DFT results

formula & space group & system & theory & remark & result \\
\hline
GaP:Mg ([Mg] = 2×10¹⁶ cm⁻³, ε = +0.43%) & - & - & VASP (PBEsol) & the next with an even envelope & energy separation to the next level 22.5 meV \\
Rh3Pt/Ru(0001) (ε = −2%, T = 200 °C, p = 10000 Pa) & - & - & RPBE & - & minimum energy change for swapping with a second-layer atom 0.45 eV; activation barrier for the O + H reaction 1.05 eV; activation energy for OH + H 0.67 eV \\
YNi2B2C & I4/mmm, tetragonal & (112) facet, no spin & r²SCAN & - & WF 3.99 eV \\
Rh2(acetylenedicarboxylate)(acetylenedicarboxylate)(dabco) at −0.4% strain & - & - & r2SCAN-D4 & - & CF4 binding energy (BE) 21.9 kJ/mol; calculated density 1.11 g/cm3; Di 6.89 Å; pore-limiting diameter (PLD) 5.8 Å \\
ThHfAsTe2 & Cmcm & - & r²SCAN & - & total magnetic moment per atom 0.00 μ_B/atom \\
HgTa2O6 & P-31m & - & r2SCAN+rVV10 & - & computed Eg 2.57 eV \\
Sc2MgZrAs4 & R3m, rhombohedral & - & r²SCAN & - & computed Eg 0.00 eV \\
LiBO2 & Pna21 & - & r²SCAN & - & total magnetic moment per atom 0.00 μ_B/atom \\